{"formula": "C9H11ClN6O2", "sg": "P21", "xc": "r²SCAN+rVV10", "formation energy [eV per atom]": -0.1}
{"formula": "NaCe3GeS7", "sg": "P63", "xc": "HSE06", "calculated least direct gap [eV]": 3.14}
{"formula": "Ag2ZnO4", "sg": "I41/a", "xc": "r²SCAN", "electron mass (in the ab plane) [m_e]": 2.2, "electron mass (along c) [m_e]": 1.7}
{"formula": "AuRb2Br", "sg": "Cmcm", "xc": "r²SCAN+rVV10 shifted to the HSE06 gap", "refractive index at long wavelengths": 2.20, "electronic permittivity": 4.82, "refractive index at 589 nm": 2.39, "birefringence at long wavelengths": 0.492, "birefringence at 589 nm": 0.421, "onset of direct absorption at 1 per μm [eV]": 1.69}